DFT results

Crystal & Case & Method & Remark & Result \\
\hline
reaction SiN(CH3)2* + H* → HN(CH3)2* + Si* on Si/Ti-terminated Ti5Si3(0001) & - & harmonic transition-state theory on r²SCAN+rVV10//rev-vdW-DF2 & the same calculation in rev-vdW-DF2 missed its lab check on barriers; run without spin, with rev-vdW-DF2's change with spin added; the program warned about an electronic state; the saddle is only one stage's, and another may be higher; a much lower path may exist; DFT didn't follow the whole path & log10 of the forward rate constant in s⁻¹ (200 °C, per site at unit coverages) -13.4; log10 of the forward rate constant in s⁻¹ (300 °C, per site at unit coverages) -8.7; log10 of the forward rate constant in s⁻¹ (400 °C, per site at unit coverages) -5.4; log10 of the backward rate constant in s⁻¹ (300 °C, per site at unit coverages) 3.7 \\
reaction Cu(hfac)2* → Cu(hfac)* + hfac* on Al-terminated θ-CuAl2(001) precovered with 21.9 Cu per nm² & 1.83 nm² cell, hfac: hexafluoroacetylacetonate & harmonic transition-state theory on r²SCAN+rVV10//rev-vdW-DF2 & the same calculation in rev-vdW-DF2 missed its lab check on clean surfaces' barriers; the surface itself rearranges; the layer rearranges into a lower form than its reference; it may split as it lands; counts from the reactant's rearranged layer; the layer is metastable; only an estimate, as no saddle converged; may be too fast, as any rise to the separated fragments isn't counted & log10 of the forward rate constant in s⁻¹ (200 °C) 10.9; log10 of the forward rate constant in s⁻¹ (300 °C) 11.2; log10 of the forward rate constant in s⁻¹ (400 °C) 11.3 \\
reaction AlH3(N(CH3)3)* → AlH2(N(CH3)3)* + H* on Al/Ni-terminated NiAl(110) precovered with 3.0 Me-amd per nm² & 1.64 nm² cell, Me-amd: N,N'-dimethylacetamidinate & harmonic transition-state theory on RPBE//rev-vdW-DF2 & getting through the layer probably has a higher barrier; may be too fast, as any rise to the separated fragments isn't counted; the reactant is unbound in this method, so this means little & log10 of the forward rate constant in s⁻¹ (200 °C) -15.0; log10 of the forward rate constant in s⁻¹ (300 °C) -10.6; log10 of the forward rate constant in s⁻¹ (400 °C) -7.6 \\
the reaction hfac* + HCOOH* → Hhfac* + HCOO* on Ir(100) & Hhfac: hexafluoroacetylacetone (enol), hfac: hexafluoroacetylacetonate & harmonic transition-state theory on optB88-vdW//rev-vdW-DF2 & the same calculation in rev-vdW-DF2 missed its lab check on barriers & log10 of the forward rate constant in s⁻¹ (200 °C, per site at unit coverages) 11.6; log10 of the forward rate constant in s⁻¹ (300 °C, per site at unit coverages) 11.7; log10 of the forward rate constant in s⁻¹ (400 °C, per site at unit coverages) 11.7; log10 of the backward rate constant in s⁻¹ (300 °C, per site at unit coverages) 7.3 \\
reaction Ti(N(CH3)2)2Cl2* → Ti(N(CH3)2)2Cl* + Cl* on Al-terminated Al3Ti(110) precovered with 8.6 C per nm² & 1.4 nm² of surface per periodic cell & harmonic transition-state theory on RPBE//rev-vdW-DF2 & the surface itself rearranges; the layer rearranges into a lower form than its reference; it may split as it lands; the layer has a lower arrangement that the search missed; the barrier may be too high, as the path starts above the reactants' lowest state; counts from the reactant's rearranged layer; may include a further rebuilding of the surface; the barrier may be too low, as DFT didn't follow the whole path & log10 of the forward rate constant in s⁻¹ (200 °C) 10.1; log10 of the forward rate constant in s⁻¹ (300 °C) 10.7; log10 of the forward rate constant in s⁻¹ (400 °C) 11.0 \\
the reaction SiCl2* → SiCl* + Cl* on Si-terminated Mo3Si(110) precovered with 14.8 Si per nm² & 1.35 nm² cell & harmonic transition-state theory on optB88-vdW//rev-vdW-DF2 & the same calculation in rev-vdW-DF2 missed its lab check on clean surfaces' barriers; an adsorbed state may be short-lived; the layer has a lower arrangement that the search missed & log10 of the forward rate constant in s⁻¹ (200 °C) 7.0; log10 of the forward rate constant in s⁻¹ (300 °C) 7.9; log10 of the forward rate constant in s⁻¹ (400 °C) 8.6 \\
CH$_{3}$OH* → CH$_{2}$OH* + H* on the Si/Ti-terminated C54-TiSi$_{2}$(131) surface (lattice parameters a < b < c) & - & harmonic transition-state theory on r²SCAN+rVV10//rev-vdW-DF2 & the same calculation in rev-vdW-DF2 missed its lab check on barriers; the barrier may be too low, as DFT didn't follow the whole path & log10 of the forward rate constant in s⁻¹ (200 °C) 1.3; log10 of the forward rate constant in s⁻¹ (300 °C) 3.1; log10 of the forward rate constant in s⁻¹ (400 °C) 4.3; log10 of the backward rate constant in s⁻¹ (300 °C, per site at unit coverages) 6.1; log10 of the reaction probability per collision from the gas (300 °C) -0.9 \\
*HCOOH → *COOH + *H on Ru(0001) predosed with fluorine to 11.8 atoms nm⁻² & 1.02 nm² of surface per periodic cell & harmonic transition-state theory on optB88-vdW//rev-vdW-DF2 & the same calculation in rev-vdW-DF2 missed its lab check on clean surfaces' barriers & log10 of the forward rate constant in s⁻¹ (200 °C) -4.9; log10 of the forward rate constant in s⁻¹ (300 °C) -1.9; log10 of the forward rate constant in s⁻¹ (400 °C) 0.2; log10 of the backward rate constant in s⁻¹ (300 °C, per site at unit coverages) 8.4 \\
the reaction MoCp(CO)2(NO)* → Mo(cyclo[CCHCHCHCH])(CO)2(NO)* + H* on Mo(110) precovered with 9.1 NH per nm² & 1.75 nm² cell & harmonic transition-state theory on rev-vdW-DF2 & this method missed its lab check on clean surfaces' barriers; the layer has a lower arrangement that the search missed; the barrier may be too high, as the path starts above the reactants' lowest state; may be too fast, as any rise to the separated fragments isn't counted & log10 of the forward rate constant in s⁻¹ (200 °C) -7.7; log10 of the forward rate constant in s⁻¹ (300 °C) -4.0; log10 of the forward rate constant in s⁻¹ (400 °C) -1.4; log10 of the reaction probability per collision from the gas (300 °C, if the layer doesn't block it) 0.0 \\
reaction Al(CH3CH(CH2)CH3)2(dmap)* → Al(CH3CH(CH2)CH3)2* + dmap* on Al/Cu-terminated η2-CuAl(001) (axes b < c < a) & dmap: 1-dimethylamino-2-propoxide & harmonic transition-state theory on rev-vdW-DF2 & this method missed its lab check on barriers; the barrier may be far too high, as the path may not begin at the reactant's lowest pose & log10 of the forward rate constant in s⁻¹ (200 °C) -0.9; log10 of the forward rate constant in s⁻¹ (300 °C) 1.8; log10 of the forward rate constant in s⁻¹ (400 °C) 3.6; log10 of the backward rate constant in s⁻¹ (300 °C, per site at unit coverages) 4.1; log10 of the reaction probability per collision from the gas (300 °C) 0.0 \\
the reaction Pt(CH3)2(CO)2* → Pt(CH3)(CO)2* + CH3* on Si-terminated PtSi(011) (axes b < a < c) precovered with 3.8 N(CH3)2 per nm² & 1.58 nm² cell & harmonic transition-state theory on rev-vdW-DF2 & this method missed its lab check on clean surfaces' barriers; may be too fast, as any rise to the separated fragments isn't counted & log10 of the forward rate constant in s⁻¹ (200 °C) 8.3; log10 of the forward rate constant in s⁻¹ (300 °C) 9.1; log10 of the forward rate constant in s⁻¹ (400 °C) 9.7; log10 of the reaction probability per collision from the gas (300 °C, if the layer doesn't block it) -4.4 \\
the reaction Ru(CH3)Cl(CO)3* + H* → RuCl(CO)3* + CH4* on Al/Ru-terminated RuAl(110) & - & harmonic transition-state theory on r²SCAN+rVV10//rev-vdW-DF2 & the same calculation in rev-vdW-DF2 missed its lab check on barriers; a much lower path may exist; the slab's lower magnetic state isn't used & log10 of the forward rate constant in s⁻¹ (200 °C, per site at unit coverages) -7.2; log10 of the forward rate constant in s⁻¹ (300 °C, per site at unit coverages) -3.4; log10 of the forward rate constant in s⁻¹ (400 °C, per site at unit coverages) -0.8; log10 of the backward rate constant in s⁻¹ (300 °C, per site at unit coverages) -3.2 \\